Simulation summary

According to TM, Cu4Ge2Se3S3 [Pmm2] (1 + 1 superlattice) (remark: doubtful: it includes the strain energy of another functional's geometry) has an E_f of -0.2 eV atom⁻¹.

At the PET-OMat-S (machine-learned potential) level, ScNbN₂ [P6₃/mmc] shows an E_f of -1.7 eV atom⁻¹.